Calculated properties

Task: estimate the DD-PBE0 on HSE06 geometries result for Ga on the Si site next to Ga on the Si site (Ga_Si–Ga_Si) in alpha-quartz SiO2 (charge -1, spin 1/2, about C1 symmetry, nucleus: Si with 4 O at 1.59 to 1.62 Å, 3.4 Å from the atom with the most spin) (remark: the isotropic part lacks core polarization).
Answer: ²⁹Si isotropic hf coupling (Axx + Ayy + Azz)/3 0.39 MHz and ²⁹Si anisotropic HFCC A_aniso (A∥ = A_iso + 2A_aniso) -0.37 MHz

Q: What does r2SCAN give for a Si-on-Hf antisite next to a Si-on-Hf antisite (Si_Hf–Si_Hf) in HfSiO4 (I41/amd) (charge 0, atom: Si with 5 O at 1.69 to 1.88 Å, part of the defect)?
A: The Si Bader charge q (ground state) is 3.22 e and the Δq_Bader(Si) relative to the pristine bulk is 0.03 e.

Q: What does r2SCAN ΔSCF on r2SCAN+rVV10 geometries give for a surface Al atom (bonded to 3 Al, and to 2 Cl and W of the adsorbate; 1.4 Å above the adsorbate-free surface's top heavy atom; one of 2 alike) beside the adsorbed product of the step WCl4* → WCl3* + Cl* (earlier: WCl5 dissociates at its bond to Cl) on bare Al(111) (coverage 0.91 per nm²) (remark: its lab check passed, but had no case like this; the product may have lower forms)?
A: The Al 2p3/2 core-level binding energy relative to EF (calibrated against one experimental peak) is 73.30 eV, the Al 2p3/2 binding energy shift relative to the substrate peak is 0.65 eV, the initial-state term of ΔEB(Al 2p3/2) relative to the substrate line is 0.35 eV and the Al 2p3/2 final-state shift vs. the substrate line is 0.30 eV.

Q: What does harmonic transition-state theory on r2SCAN+rVV10//rev-vdW-DF2 give for the reaction Ni(tmeda)Cl2* + Al(CH3)2* → Ni(tmeda)Cl* + Al(CH3)2Cl* on Ni(111) (tmeda: tetramethylethylenediamine) (remark: the same calculation in rev-vdW-DF2 missed its lab check on barriers; the path may rise further; only an estimate, as no saddle converged)?
A: The 200 °C forward rate constant per site at unit coverages, log10(k/s⁻¹) is 13.0, the 300 °C forward rate constant per site at unit coverages, log10(k/s⁻¹) is 13.1 and the 400 °C forward rate constant per site at unit coverages, log10(k/s⁻¹) is 13.1.

Task: estimate the harmonic transition-state theory on optB88-vdW//rev-vdW-DF2 result for the surface reaction CH3N(CH)CH3_ads → CH3N(CH)CH2_ads + H_ads on RuAl(110), Al/Ru termination (remark: the same calculation in rev-vdW-DF2 missed its lab check on barriers).
Answer: decadic logarithm of the forward rate coefficient in s⁻¹ at 200 °C 6.8, decadic logarithm of the forward rate coefficient in s⁻¹ at 300 °C 8.0, decadic logarithm of the forward rate coefficient in s⁻¹ at 400 °C 8.9 and log₁₀(k_−1/s⁻¹), reverse step, per site with θ = 1 for each reacting adsorbate, T = 300 °C 6.0

Q: What does r2SCAN give for an O atom (bonded to 3 In; 2.57 Å from the defect) at interstitial H (charge -1; as a hydroxyl; nearest metals In at 2.4 Å, In at 2.5 Å, Zn at 2.6 Å, Zn at 2.8 Å and In at 3.0 Å) in amorphous In-Zn oxide (In:Zn = 1:3) (remark: such values missed their lab check; a learned potential made the glass; it may ionize in a larger cell; metals trap two of the electrons, and in HSE06 such forms are almost never as stable as charge +1)?
A: The C_Q(¹⁷O) is 4.21 MHz and the EFG asymmetry parameter η is 0.81.

Task: estimate the binary-encounter-Bethe (BEB) theory on G0W0 levels//ωB97X-D3(BJ) result for gaseous BCl2Br (name: bromodichloroborane) (remark: not checked against measurements).
Answer: Maxwellian-averaged ionization rate coefficient at an electron temperature of 2 eV 2.2e-16 m³/s, Maxwellian-averaged ionization rate coefficient at an electron temperature of 3 eV 2.2e-15 m³/s, Maxwellian-averaged ionization rate coefficient at an electron temperature of 5 eV 1.6e-14 m³/s and Maxwellian-averaged ionization rate coefficient at an electron temperature of 10 eV 8.7e-14 m³/s

Task: estimate the HSE06 on r2SCAN+rVV10 geometries result for polar orthorhombic (Pca21) Hf0.5Zr0.5O2 with Sn on 6.25% of the cation sites ((001) film at 0% biaxial strain, one quasi-random Hf15Zr15Sn2O64 cell, uniform polarization reversal with the polar and spacer layers swapping roles) (remark: not checked against measurements).
Answer: ferroelectric switching energy barrier 56.4 meV per formula unit